First-principles data

carbon in-diffusion at the ferromagnetic cobalt(0001) surface, starting at the energetically preferred surface site and ending at the preferred site in the first 2.15 Å below the surface, 2.1 C atoms/nm² | r2SCAN+rVV10 + harmonic transition-state theory on rescaled rev-vdW-DF2 geometries and vibrations (remark: the same calculation in rev-vdW-DF2 missed its lab check) | log₁₀(k/s⁻¹) at 200 °C -1.2 | log₁₀(k/s⁻¹) at 300 °C 1.2 | log₁₀(k/s⁻¹) at 400 °C 3.0